Calculated properties

Al6N5Sb (space group R3) | vdW-DF2 (remark: without LO-TO splitting) | top zone-centre optical mode: 625 cm⁻¹
CdHgSSe (space group P2221) | PBEsol+D3 | calculated bandgap energy: 0.0 eV
AuLi8 intermetallic (space group I4/mmm) | r²SCAN | V/N: 18 Å³ per atom
PtLi8 intermetallic (space group I4/mmm), -3.6% biaxial strain in the (001) plane, other dimensions held | r²SCAN | ⟨d_NN⟩: 2.587 Å | largest Pt–ligand distance in the first coordination shell: 2.712 Å
magnesium niobium oxide MgNb2O5 (space group Cmcm) | LDA (remark: doubtful: it includes the strain energy of another functional's geometry) | heat of formation: -2.9 eV/atom
sodium calcium lutetium fluoride NaCaLuF6 (space group P3) | LDA | calculated bandgap energy: 7.1 eV
MgRuCuZn intermetallic (space group Pmmm) | r²SCAN | V/N: 14 Å³ per atom
SbS (space group P-3m1) | HISS+SOC (remark: doubtful: the k-points may have missed a band edge, or a crossing of bands) | calculated bandgap energy: 0.2 eV
MnAu4Mg3 intermetallic (space group I4/mmm) | MS-PBEl | net spin moment: 0.5 μB per atom
C14H14N4O6 (space group P-1), at 2 GPa | r2SCAN+D3(BJ) | average electron effective mass: 3.39 m_e
strontium indium oxide Sr7In3O2 (space group Cmmm), -2% uniaxial strain along [100] | r²SCAN | lattice constant a: 5.027 Å | lattice constant b: 25.60 Å | unit cell dimension c: 5.298 Å | mass density: 4.820 g/cm³ | ⟨d_NN⟩: 2.769 Å | minimum first-shell distance around In: 3.285 Å
TiPo (space group P63/mmc) | N12 (remark: doubtful: the average over energy may be far from the value at the Fermi level itself, and can even change the other way) | density of states within about 0.2 eV of the Fermi energy: 0.877 states/eV per atom
tin tantalum selenide SnTaSe4 (space group C2/m) | r2SCAN+rVV10 | mass density: 6.771 g/cm³ | ⟨d_NN⟩: 2.618 Å | lattice constant a: 13.85 Å | lattice constant b: 3.677 Å | unit cell dimension c: 6.753 Å | ∠(a, c) of the conventional cell: 118.6 degrees
C46H26Br6N8O12 (space group P-1) | DD-r2SCANH | calculated bandgap energy: 3.4 eV
CoNi5Si3 (space group I-4m2) | PET-OMat-S (machine-learned potential) | Hill-averaged shear modulus G_H: 63.29 GPa | E_VRH: 169.8 GPa | elastic stiffness c11: 266.5 GPa | elastic stiffness c12: 131.4 GPa | elastic stiffness c13: 138.0 GPa | elastic stiffness c33: 258.9 GPa
C2H7N3O2 (space group P-1), at 2 GPa | HSE06+D3 | calculated smallest valence-to-conduction band gap at the same k-point: 5.098 eV